Computed values

Within PW91, CsBa2 (P63/mmc) (with the lattice vectors of CsK2) is found to have a DOS within ~0.4 eV of E_F of 0.971 states/eV per atom.
Fe3N4 (Fd-3m) (with the lattice vectors of Fe3O4) was studied in DFT-PBEsol, where its DOS within ~0.4 eV of E_F equals 0.693 states/eV per atom, its spin polarization ratio near the Fermi energy equals -16.93 % and its maximum atom-resolved spin moment equals 2.498 Bohr magnetons.